{"formula": "zinc oxide (ZnO)", "case": "indium–sodium defect pair (In_Zn–Na_Zn), q = 0", "xc": "r²SCAN", "remark": "such values missed their lab check", "initial-state O 1s core-level shift ΔEB with respect to the perfect crystal for the atom at 1.3 Å from the defect centre [eV]": -0.18, "initial-state O 1s core-level shift ΔEB with respect to the perfect crystal for the atom at 2.2 Å from the defect centre [eV]": -0.62, "initial-state chemical shift of the O 1s binding energy with respect to the defect-free host, averaged over 2 atoms located 2.7 Å from the center of the defect [eV]": 0.48, "initial-state chemical shift of the O 1s binding energy with respect to the defect-free host, averaged over 2 atoms located 3.3 Å from the center of the defect [eV]": -0.92, "initial-state O 1s core-level shift ΔEB with respect to the perfect crystal for the atom at 3.5 Å from the defect centre [eV]": 0.43, "initial-state O 1s core-level shift ΔEB with respect to the perfect crystal for the atom at 4.5 Å from the defect centre [eV]": 0.00}
{"formula": "hexagonal lanthanum oxide", "case": "bismuth substituting for lanthanum, q = 0", "xc": "r²SCAN", "remark": "such values missed their lab check", "initial-state O 1s core-level shift ΔEB with respect to the perfect crystal for the atom at 2.2 Å from the defect centre [eV]": 0.40, "initial-state chemical shift of the O 1s binding energy with respect to the defect-free host, averaged over 3 atoms located 2.3 Å from the center of the defect [eV]": 0.29, "initial-state chemical shift of the O 1s binding energy with respect to the defect-free host, averaged over 3 atoms located 3.0 Å from the center of the defect [eV]": -0.09, "initial-state O 1s core-level shift ΔEB with respect to the perfect crystal for the atom at 3.8 Å from the defect centre [eV]": 0.01}
{"formula": "alpha-quartz silica", "sg": "P3₂21, no. 154", "case": "zirconium–potassium defect pair (Zr_Si–Kᵢ), q = +1", "xc": "r²SCAN", "remark": "such values missed their lab check", "initial-state O 1s core-level shift ΔEB with respect to the perfect crystal for the atom at 3.1 Å from the defect centre [eV]": 0.96, "initial-state O 1s core-level shift ΔEB with respect to the perfect crystal for the atom at 3.3 Å from the defect centre [eV]": 0.95, "initial-state Si 2p core-level shift ΔEB with respect to the perfect crystal for the atom at 3.5 Å from the defect centre [eV]": 0.97, "initial-state O 1s core-level shift ΔEB with respect to the perfect crystal for the atom at 3.6 Å from the defect centre [eV]": 0.42, "initial-state Si 2p core-level shift ΔEB with respect to the perfect crystal for the atom at 3.6 Å from the defect centre [eV]": 1.12, "initial-state O 1s core-level shift ΔEB with respect to the perfect crystal for the atom at 3.7 Å from the defect centre [eV]": 1.18}
{"formula": "monoclinic ZrO2", "sg": "P21/c", "case": "Ge on Zr's site next to Ta on Zr's site, charge +1", "xc": "r²SCAN", "remark": "such values missed their lab check", "oxygen 1s initial-state core-level shift (CLS) in binding energy with respect to the pristine crystal, for the one atom with the lower value among 2 inequivalent types 3.0 Å from the center of the defect [eV]": 0.37, "O 1s BE(defective) − BE(pristine), initial state only, single atom, higher-valued of 2 kinds of site at 3.0 Å from the defect centre [eV]": 0.47, "initial-state O 1s core-level shift ΔEB with respect to the perfect crystal for the atom at 3.1 Å from the defect centre [eV]": 0.36, "initial-state O 1s core-level shift ΔEB with respect to the perfect crystal for the atom at 3.2 Å from the defect centre [eV]": 0.28, "oxygen 1s initial-state core-level shift (CLS) in binding energy with respect to the pristine crystal, for the one atom with the lower value among 2 inequivalent types 3.8 Å from the center of the defect [eV]": 0.11, "O 1s BE(defective) − BE(pristine), initial state only, single atom, higher-valued of 2 kinds of site at 3.8 Å from the defect centre [eV]": 0.41}
{"formula": "rhombohedral lanthanum aluminate", "sg": "R3̄c, no. 167", "case": "strontium–vacancy defect pair (Sr_La–Vac_O), q = +1", "xc": "r²SCAN", "remark": "such values missed their lab check", "mean O 1s BE shift vs. defect-free bulk in the initial-state approximation (2 atoms 3.5 Å from the defect centre, higher-valued of 2 groups at this distance) [eV]": 0.35, "initial-state chemical shift of the O 1s binding energy with respect to the defect-free host, averaged over 2 atoms located 4.2 Å from the center of the defect [eV]": 0.41}
{"formula": "cuprite cuprous oxide", "case": "sodium–vacancy defect pair (Na_Cu–Vac_Cu), q = -1", "xc": "r²SCAN", "remark": "such values missed their lab check", "initial-state chemical shift of the O 1s binding energy with respect to the defect-free host, averaged over 2 atoms located 2.2 Å from the center of the defect [eV]": -1.37, "initial-state chemical shift of the O 1s binding energy with respect to the defect-free host, averaged over 2 atoms located 2.3 Å from the center of the defect [eV]": -1.37}
{"formula": "HZO (HfZrO₄)", "sg": "Pc, no. 7", "case": "strontium–strontium defect pair (Sr_Hf–Sr_Hf), polar orthorhombic, layer-by-layer Hf/Zr ordering on (001), defect charge -2", "xc": "r²SCAN", "remark": "such values missed their lab check", "oxygen 1s initial-state core-level shift (CLS) in binding energy with respect to the pristine crystal, for the one atom with the lower value among 2 inequivalent types 4.2 Å from the center of the defect [eV]": -0.68, "O 1s BE(defective) − BE(pristine), initial state only, single atom, higher-valued of 2 kinds of site at 4.2 Å from the defect centre [eV]": -0.56}
{"formula": "bixbyite In2O3", "sg": "Ia-3", "case": "Al on In's site next to Zn on In's site, charge -1, on the In site with 6 O at 2.18 Å and the In site with 6 O at 2.13 to 2.23 Å", "xc": "r²SCAN", "remark": "such values missed their lab check", "initial-state O 1s core-level shift ΔEB with respect to the perfect crystal for the atom at 3.4 Å from the defect centre [eV]": -0.53, "initial-state O 1s core-level shift ΔEB with respect to the perfect crystal for the atom at 3.5 Å from the defect centre [eV]": -0.54, "initial-state O 1s core-level shift ΔEB with respect to the perfect crystal for the atom at 3.6 Å from the defect centre [eV]": -0.66}
{"formula": "corundum (alumina)", "case": "gallium–silicon defect pair (Ga_Al–Si_Al), q = -1", "xc": "r²SCAN", "remark": "such values missed their lab check", "initial-state chemical shift of the O 1s binding energy with respect to the defect-free host, averaged over 3 atoms located 1.6 Å from the center of the defect [eV]": -0.49, "initial-state chemical shift of the O 1s binding energy with respect to the defect-free host, averaged over 3 atoms located 2.7 Å from the center of the defect [eV]": -1.44, "initial-state chemical shift of the O 1s binding energy with respect to the defect-free host, averaged over 3 atoms located 3.0 Å from the center of the defect [eV]": -0.01, "initial-state chemical shift of the O 1s binding energy with respect to the defect-free host, averaged over 2 atoms located 4.3 Å from the center of the defect [eV]": -0.29, "initial-state chemical shift of the O 1s binding energy with respect to the defect-free host, averaged over 3 atoms located 4.6 Å from the center of the defect [eV]": -0.84}
{"formula": "monoclinic hafnium oxide", "case": "tin–zirconium defect pair (Sn_Hf–Zr_Hf), q = -2", "xc": "r²SCAN", "remark": "such values missed their lab check", "initial-state O 1s core-level shift ΔEB with respect to the perfect crystal for the atom at 0.7 Å from the defect centre [eV]": -0.60, "oxygen 1s initial-state core-level shift (CLS) in binding energy with respect to the pristine crystal, for the one atom with the lower value among 2 inequivalent types 2.4 Å from the center of the defect [eV]": -0.51, "O 1s BE(defective) − BE(pristine), initial state only, single atom, higher-valued of 2 kinds of site at 2.4 Å from the defect centre [eV]": -0.33, "initial-state O 1s core-level shift ΔEB with respect to the perfect crystal for the atom at 2.5 Å from the defect centre [eV]": -0.49, "oxygen 1s initial-state core-level shift (CLS) in binding energy with respect to the pristine crystal, for the one atom with the lower value among 2 inequivalent types 2.9 Å from the center of the defect [eV]": -0.35, "O 1s BE(defective) − BE(pristine), initial state only, single atom, higher-valued of 2 kinds of site at 2.9 Å from the defect centre [eV]": -0.28}
{"formula": "rutile germanium dioxide", "sg": "P4₂/mnm, no. 136", "case": "antimony–vacancy defect pair (Sb_Ge–Vac_Ge), q = -3", "xc": "r²SCAN", "remark": "such values missed their lab check", "initial-state chemical shift of the O 1s binding energy with respect to the defect-free host, averaged over 2 atoms located 1.4 Å from the center of the defect [eV]": -2.21, "initial-state chemical shift of the O 1s binding energy with respect to the defect-free host, averaged over 2 atoms located 2.4 Å from the center of the defect [eV]": -2.41, "initial-state chemical shift of the O 1s binding energy with respect to the defect-free host, averaged over 2 atoms located 2.5 Å from the center of the defect [eV]": -0.54, "initial-state chemical shift of the O 1s binding energy with respect to the defect-free host, averaged over 2 atoms located 3.1 Å from the center of the defect [eV]": -2.84, "initial-state Ge 2p core-level shift ΔEB with respect to the perfect crystal for the atom at 3.1 Å from the defect centre [eV]": -1.08, "initial-state chemical shift of the O 1s binding energy with respect to the defect-free host, averaged over 2 atoms located 3.2 Å from the center of the defect [eV]": -0.58}
{"formula": "zircon-type hafnium silicate", "case": "aluminum–silicon defect pair (Al_Si–Si_Hf), q = -1", "xc": "r²SCAN", "remark": "such values missed their lab check", "initial-state O 1s core-level shift ΔEB with respect to the perfect crystal for the atom at 3.6 Å from the defect centre [eV]": 0.33, "initial-state O 1s core-level shift ΔEB with respect to the perfect crystal for the atom at 3.8 Å from the defect centre [eV]": -0.98}
{"formula": "cubic scandium oxide", "sg": "Ia3̄, no. 206", "case": "vacancy–hydrogen defect pair (Vac_O–Hᵢ), q = -1", "xc": "r²SCAN", "remark": "such values missed their lab check", "initial-state O 1s core-level shift ΔEB with respect to the perfect crystal for the atom at 2.5 Å from the defect centre [eV]": -0.21, "oxygen 1s initial-state core-level shift (CLS) in binding energy with respect to the pristine crystal, for the one atom with the lower value among 2 inequivalent types 2.7 Å from the center of the defect [eV]": -0.24, "O 1s BE(defective) − BE(pristine), initial state only, single atom, higher-valued of 2 kinds of site at 2.7 Å from the defect centre [eV]": -0.12, "initial-state O 1s core-level shift ΔEB with respect to the perfect crystal for the atom at 2.8 Å from the defect centre [eV]": -0.17, "initial-state chemical shift of the O 1s binding energy with respect to the defect-free host, averaged over 2 atoms located 2.9 Å from the center of the defect [eV]": -0.39, "initial-state O 1s core-level shift ΔEB with respect to the perfect crystal for the atom at 3.0 Å from the defect centre [eV]": -0.18}
{"formula": "beta-Ga2O3", "sg": "C2/m", "case": "Ti on Ga's site next to interstitial O, charge +1, on the Ga site with 6 O at 1.94 to 2.07 Å and the O site with 3 Ga at 1.84 to 1.94 Å", "xc": "r²SCAN", "remark": "such values missed their lab check", "oxygen 1s initial-state core-level shift (CLS) in binding energy with respect to the pristine crystal, for the one atom with the lower value among 2 inequivalent types 2.9 Å from the center of the defect [eV]": 0.24, "O 1s BE(defective) − BE(pristine), initial state only, single atom, higher-valued of 2 kinds of site at 2.9 Å from the defect centre [eV]": 0.52, "initial-state O 1s core-level shift ΔEB with respect to the perfect crystal for the atom at 3.0 Å from the defect centre [eV]": 0.47, "initial-state O 1s core-level shift ΔEB with respect to the perfect crystal for the atom at 3.7 Å from the defect centre [eV]": 0.42, "initial-state O 1s core-level shift ΔEB with respect to the perfect crystal for the atom at 3.8 Å from the defect centre [eV]": 0.28}